H_i point defect near the interface of a-Al2O3 on a-SiO2, depth of 3.0 Å in amorphous Al2O3 from interface 1, 1 O neighbor(s) in charge state +1, 2 Al neighbor(s) in charge state -1
functional: r²SCAN
remark: one site in one model; a metastable level in HSE06; includes a wider rearrangement of the stack; the H stays a proton, with its electrons on the stack's own atoms; the same calculation in HSE06 missed its lab check
thermodynamic transition level ε(0/-1) relative to the valence band maximum of amorphous Al2O3: 1.75 eV